When Ca3InO in Pm-3m, cubic is calculated with GGA-PBEsol, the density of electronic states g(E) within roughly 0.4 eV on either side of the Fermi level is 0.550 states/eV per atom.

When CsPo (11-20) in P6_3/mmc, hexagonal (6.2 Å thick film) is calculated with GGA-PBEsol, the surface energy is 0.2 J/m^2.

When a neutral Au vacancy (V_Au) (site 3 of 3) in Ba3Au4 in R-3, rhombohedral (28-atom supercell) is calculated with HSE, the density of electronic states g(E) within roughly 0.4 eV on either side of the Fermi level is 0.508 states/eV per atom.

When Sr2Si3 in Cmcm, orthorhombic is calculated with PET-OMat-S (machine-learned potential), the formation energy is -0.4 eV atom⁻¹.